We ran LC-ωPBE-D3(BJ)/SMD//B3LYP-D4 on the oxidation by aqueous H2O2 of the Si–Si bond in silicon modeled as a Si(SiH3)(OH)2–SiH3 cluster (1 further explicit water, etchant at 1 mol/L, multistep oxidation) (remark: this method missed its lab check) and found that its ΔG‡ at 25 °C (maximum rise in G from the reactants or any prior minimum) is 112.3 kJ/mol and its log10 of the per-bond transition state theory rate in s⁻¹ at 25 °C in 1 M etchant is -6.9. When a surface Zn atom (bonded to 4 O, and to Cl of the adsorbate; 1.2 Å below the adsorbate-free surface's top heavy atom; one of 2 alike) beside reacted Cl2 (split into Cl (on Zn) and Cl (on O and Zn)) on hydroxyl-terminated wurtzite ZnO(0001) with bridging OH at a surface density of 5.6 nm⁻² (adsorbed at a surface density of 0.92 × 10¹⁴ per cm²) is calculated with HSE06 ΔSCF on r²SCAN+rVV10 geometries (remark: its lab check passed, but had no case like this; the slab has an unscreened polarization field; the slab's own field lowers the top's lines by roughly 0.2 eV against the substrate's; its calibration, in a metal, may not carry over; other products may be lower), the BE(Zn 2p3/2) relative to E_vac of the surface prior to adsorption (single-line experimental calibration) is 1024.29 eV. When one Ne atom in a-Ta2O5 (most favorable site in one cell, center to nearest glass atom 2.55 Å before insertion, shortest contact after insertion 2.63 Å for Ne–O) is calculated with rev-vdW-DF2 on r²SCAN+rVV10 geometries (remark: not checked against measurements; a learned potential made the glass), the insertion energy (from the gas phase, negative when bound) is 0.05 eV. When interstitial H paired with Al-site Mg in theta-Al2O3 (space group #12) (charge -1, spin 1/2, on the Al site with 6 O at a mean 1.93 Å, about C1 symmetry, nucleus: O with 3 Al at 1.77 to 1.87 Å, 2.26 Å from the atom with the most spin) is calculated with HSE06 (remark: this charge is never the stable one), the isotropic hyperfine parameter a for ¹⁷O is -33.5 MHz, the electron–nuclear dipolar coupling constant T for ¹⁷O (A∥ = A_iso + 2T) is -5.57 MHz, the oxygen-17 quadrupole coupling constant (QCC) is 3.06 MHz, the asymmetry parameter η is 0.12, the net spin within the atom's Voronoi cell is 0.032 electrons and the s-orbital spin population in the atom's PAW sphere is 0.004 electrons. When the bound C–vacancy pair, with the vacancy on the Si site, in TiSi2 (space group #63) (minimum-energy V_Si site, local environment of C: 2 Si, 2 Ti) is calculated with r2SCAN (remark: not checked against measurements), the vacancy trapping energy of interstitial carbon neglecting zero-point energy (positive when trapping is favorable) is 1.14 eV and the interstitial C–vacancy binding energy including zero-point energy (positive = attractive) is 1.19 eV. We ran HSE06-D3(BJ) on r²SCAN+rVV10 geometries on one H2O molecule on free-standing graphene with a trivacancy (at its physisorption site) (remark: the molecule can also react with the sheet) and found that its net spin moment is 1 Bohr magnetons. When Si3Ge:Bi (P-4m2, [Bi] = 1.9×10²⁰ cm⁻³, 1.56% of Ge sites) (ordered alloy, neutral dopants in a periodic supercell, undoped r2SCAN lattice parameters, without SOC) is calculated with LAK on r²SCAN geometries (remark: not checked against measurements; the sampled k-points may miss some valleys), the electron Fermi energy referenced to the conduction band edge is 0.209 eV. When solid Tl(diglyme)(hfac) (molecular crystal, space group Pnma, 4 formula units per primitive cell) is calculated with rev-vdW-DF2, the average Tl–O bond length is 2.765 Å, the shortest intermolecular fluorine–fluorine contact distance is 2.73 Å, the minimum intermolecular F–H distance is 2.52 Å, the shortest intermolecular hydrogen–hydrogen contact distance is 2.33 Å and the minimum intermolecular Tl–C distance is 3.46 Å. We ran r²SCAN+rVV10 on one Ne atom in a-Sc2O3 (at one cell's bottleneck, in a ring of 3 Sc and 3 O atoms, centred 1.8 Å from the nearest atom of the undisturbed glass, closest contact Ne to O 2.15 Å, at the transition state) (remark: a learned potential made the glass) and found that its highest harmonic vibrational wavenumber of the guest in the rigid glass is 440 cm⁻¹ and its 2nd highest harmonic vibrational wavenumber of the guest in the rigid glass is 380 cm⁻¹. We ran PBEsol ΔSCF on r²SCAN+rVV10 geometries on an I atom (in I3Ti; bonded to Ti; one of 3 alike) of reacted TiI4 (split into ClI3Ti (with Cl from the slab, with no bond to the surface) and I (on Si)) on Si(100)-(2×1), with one Cl on each dimer atom (coverage 0.85 per nm²) (remark: its lab check passed, but had no case like this; other products may be lower; less sure, as electrons probably drifted into a level that the hole pulls down) and found that its BE(I 3d5/2) relative to E_vac of the surface prior to adsorption (single-line experimental calibration) is 625.42 eV. When an O atom (neighbours In at 2.06 Å (which has 6 O), In at 2.07 Å (5 O), In at 2.13 Å (5 O)) in amorphous oxide of In and Zn in the atomic ratio 5:1 (undefected host, quenched structure no. 6, broadening width 1 eV, energies corrected to reproduce the experimental peak in ZnO) is calculated with r²SCAN with a full core hole (remark: not checked against measurements; a learned potential made the glass), the O K-edge absorption cross section at the 1st of 3 peaks is 0.88 Mb, the absolute height of the 2nd of 3 peaks in the oxygen K-edge absorption spectrum is 0.76 Mb and the σ_peak (O K-edge XAS, peak 3 of 3) is 0.69 Mb. We ran r2SCAN on an O atom (bonded to 3 In and 1 Zn; 2.92 Å from the defect) at an O vacancy holding one H (charge -1; as H on metal; the missing O was bonded to 2 In and 2 Zn; nearest metals Zn at 1.9 Å, In at 1.9 Å, Zn at 2.4 Å, In at 2.6 Å and Zn at 3.0 Å) in amorphous In-Zn oxide (In:Zn = 1:2) (remark: such values missed their lab check; a learned potential made the glass; it may ionize in a larger cell; metals trap two of the electrons, and in HSE06 such forms are almost never as stable as charge +1; the sign means little, as η is near 1) and found that its ¹⁷O quadrupolar coupling constant C_Q is 1.61 MHz and its electric field gradient asymmetry parameter is 0.96. We ran PBEsol + non-self-consistent spin-orbit coupling on rescaled r²SCAN geometries on an unsupported nanowire of diameter 0.45 nm with its axis along [111], made of OsAl (space group #221) (6 atoms/cell, cell formula Al3Os3, 300 K, I ∥ wire axis) (remark: not checked against measurements) and found that its Sharvin conductance at a Fermi-level offset of -0.2 eV is 3.56 G₀, its Sharvin conductance at a Fermi-level offset of -0.1 eV is 3.97 G₀, its Sharvin conductance at a Fermi-level offset of +0.1 eV is 3.99 G₀ and its Sharvin conductance at a Fermi-level offset of +0.2 eV is 3.82 G₀. We ran HSE06 on the nitrogen-decorated oxygen vacancy close to the a-Al2O3/bixbyite-In2O3(001) interface (2.4 Å deep in bixbyite-phase In2O3, relative to interface 1) (remark: one site in one model; the defect moves or rebonds away from this site) and found that its net spin moment of the cell at charge +3 is 0.00 Bohr magnetons, its shortest bond length of the N atom, to O, charge state +3 is 1.415 Å and its IAO charge of the N atom, charge state +3 is -0.13 e. We ran harmonic transition-state theory on rev-vdW-DF2 on CHCHCHCCCH* → CHCHCHCC* + CH* on the Si-terminated (10-11) surface of hexagonal MoSi2 (remark: this method missed its lab check on barriers) and found that its log10 k_fwd (s⁻¹) at 200 °C is -3.0, its log10 k_fwd (s⁻¹) at 300 °C is -0.1 and its log10 k_fwd (s⁻¹) at 400 °C is 2.0. We ran HSE06 on r²SCAN+rVV10 geometries on t-ZrO2:Mg (P42/nmc) with 6.25% Mg on the cation sublattice and 3.12% charge-compensating V_O on the O sublattice (ε_xx = ε_yy = -2% referred to the polar phase's (111) plane, this phase's own lowest-energy orientation, one SQS realization, Zr30Mg2O62) (remark: the same calculation in r2SCAN+rVV10 missed its lab check) and found that its energy relative to the antipolar Pbca film is -4.3 meV per formula unit. When a native N interstitial paired with Ga-site Al in GaN (charge +2, C1 symmetry, local vibrational mode: the 5th highest of 8, in a phonon gap) is calculated with r2SCAN (remark: its lab check passed, but had no case like this), the change in harmonic vibrational frequency on ¹⁵N labelling of the ¹⁴N atom of the defect is -3.2 cm⁻¹. We ran rev-vdW-DF2//r²SCAN+rVV10 on the reaction HBr(g) → Br(surface) + 1/2 H2(g) on initially bare Pd(111), after adsorbing 5.1 Br per nm² (0.79 nm² cell) (remark: r2SCAN+rVV10 missed its lab check; its electronic state is in doubt; r2SCAN+rVV10's magnetism here may be an artefact) and found that its mean reaction energy between zero coverage and this coverage is -1.36 eV. We ran r2SCAN on an In atom (bonded to 5 O; 2.72 Å from the defect) at interstitial H (charge +1; as a hydroxyl; nearest metals Zn at 2.5 Å, Zn at 2.5 Å, Zn at 2.5 Å, In at 2.7 Å and In at 2.8 Å) in amorphous oxide of In and Zn in the atomic ratio 1:1 (remark: such values missed their lab check, which had only other elements; a learned potential made the glass; includes a lasting rearrangement of the glass) and found that its ¹¹⁵In NQCC (C_Q) is 201 MHz and its electric field gradient asymmetry parameter is 0.53. We ran optB88-vdW//rev-vdW-DF2 on the reaction Al(hfac)(CH3)* → Al(hfac)* + CH3* on Al/Cu-terminated θ-CuAl2(101) (hfac: hexafluoroacetylacetonate) (remark: this method puts whole depositions too far uphill) and found that its reaction energy at infinite separation of the adsorbed species is 0.70 eV. We ran r2SCAN on an O atom (bonded to 3 In and 1 Ga; 3.20 Å from the defect) at an O vacancy holding one H (charge +1; as H on metal; the missing O was bonded to 2 In and 1 Ga; nearest metals In at 1.8 Å, In at 2.2 Å, Ga at 2.8 Å, In at 3.2 Å and In at 3.6 Å) in In-Ga-Zn oxide (amorphous, 10:1:1 metal atomic ratio) (remark: not checked against measurements; a learned potential made the glass; without the cell's charged background, about 0.2 eV higher per unit of positive charge; with the core hole its sign may differ) and found that its initial-state contribution to the O 1s binding energy shift from the average over O atoms in the defect-free film is -0.09 eV and its O 1s binding energy shift in the initial-state approximation, relative to the same atom without the defect is -0.22 eV. We ran rev-vdW-DF2//r²SCAN+rVV10 on the reaction O-Ti(OEt)3* + H → O-Ti(OEt)2* + EtOH (ligand's removal by a hydrogen atom; following O-H* + Ti(OEt)4 → O-Ti(OEt)3* + EtOH; the grafted Ti is bonded to one O of the surface) on α-cristobalite SiO2(101) with 4.9 single silanols per nm² (1.63 nm² cell) (remark: not checked against measurements) and found that its intrinsic activation energy (adsorbed state to transition state) is 0.10 eV, its TS energy relative to isolated reactants is 0.00 eV, its E_a,rev (from adsorbed products) is 0.83 eV and its overall barrier height including desorption, max(E_j − E_i) over all states i and later states j is 0.67 eV. When Ti-site Ni in rutile (TiO2) (N↑ − N↓ equivalent to 1 μB at q = -1 and 2 μB at q = -2) is calculated with r2SCAN (remark: the carrier changes its orbital on the way; depends on the cell's size; such barriers missed their lab check, and real ones can be far lower), the classical barrier to electron trapping by the defect in charge state -1, from configuration-coordinate curves is 0.12 eV and the Marcus electron-capture barrier, q = -1 is 0.15 eV. When interstitial hydrogen in amorphous gallium tin oxide (Ga:Sn = 1:1) (H attached to Ga (1.59 Å) and a second Ga (1.65 Å), 2.22 Å from the closest O, charge state q = -1) is calculated with r2SCAN (remark: a learned potential made the glass; this method's wavenumbers just missed their lab check), the maximum harmonic vibrational wavenumber of H is 2133 cm⁻¹ and the H Bader charge is -0.44 e.